Calculated properties

At the r2SCAN with HSE06 band edges level, the point defect Nd$_{Ga}$ in GaAl$_{3}$N$_{4}$ (P$\bar{4}$3m, cubic) shows an emission width at 300 K (electron capture at charge +1) of 0.54 eV.
At the r2SCAN with HSE06 band edges level, the point defect V$_{O}$ in Ba$_{3}$Lu$_{4}$O$_{9}$ (R32, rhombohedral) (9d site (0.55, 0, 0)) (remark: further charges may be stable; The perfect crystal gains by a distortion that a defect or a carrier set off in another calculation, so it is probably unstable at 0 K, and these numbers are for the undistorted form; From another starting structure this defect rearranged the whole cell, so a lower form exists, its energies are upper limits, and its levels may be wrong) shows an emission width at 300 K (hole capture at charge +1) of 0.56 eV.
At the r2SCAN+rVV10 with HSE06 band edges level, the point defect N$_{S}$ in Mg$_{3}$Se$_{2}$S (Cc, monoclinic) (remark: further charges may be stable) shows an emission width at 300 K (electron capture at charge 0) of 0.45 eV.
According to r2SCAN with HSE06 band edges, the point defect Lu$_{i}$ in LuY$_{3}$O$_{6}$ (C2, monoclinic) (remark: further charges may be stable) has an emission width at 300 K (hole capture at charge +2) of 0.58 eV.
According to r2SCAN with HSE06 band edges, a vanadium substitutional on Pb in K$_{2}$Pb(SO$_{4}$)$_{2}$ (R$\bar{3}$m, rhombohedral) (remark: further charges may be stable) has an emission width at 300 K (electron capture at charge +1) of 0.87 eV.
At the r2SCAN with HSE06 band edges level, the point defect Y$_{La}$ in C-type La$_{2}$O$_{3}$ (8a position with (x, y, z) = (0, 0, 0)) shows an emission width at 300 K (electron capture at charge +1) of 0.63 eV.
According to r2SCAN with HSE06 band edges, the point defect Al$_{Ti}$ in Pb$_{5}$ZrTi$_{4}$O$_{15}$ (Cmm2, orthorhombic) (site multiplicity 4, Wyckoff letter e, coordinates 0 0.1 0.45) has an emission width at 300 K (electron capture at charge 0) of 0.55 eV.
At the r2SCAN with HSE06 band edges level, the point defect Co$_{Mg}$ in AgMg$_{2}$InS$_{4}$ (I$\bar{4}$2m, tetragonal) shows an emission width at 300 K (electron capture at charge +1) of 0.28 eV.
At the r2SCAN+rVV10 with HSE06 band edges level, the point defect Te$_{i}$ in B1 SrTe shows an emission width at 300 K (electron capture at charge +1) of 0.28 eV.
At the r2SCAN with HSE06 band edges level, N on Sb's site in half-Heusler NbRuSb (F-43m) shows an emission width at 300 K (hole capture at charge -1) of 0.30 eV.
At the r2SCAN+rVV10 with HSE06 band edges level, the point defect V$_{Cd}$ in Mg$_{2}$Cd$_{3}$Se$_{5}$ (I$\bar{4}$m2, tetragonal) (site multiplicity 4, Wyckoff letter e, coordinates 0 0 0.2) shows an emission width at 300 K (electron capture at charge -1) of 0.38 eV.
At the r2SCAN+rVV10 with HSE06 band edges level, the point defect As$_{S}$ in BaS$_{3}$ (P$\bar{4}$2$_{1}$m, tetragonal) (Wyckoff site 2c, atomic coordinates 0, 0.5, 0.21) shows an emission width at 300 K (hole capture at charge -1) of 0.35 eV.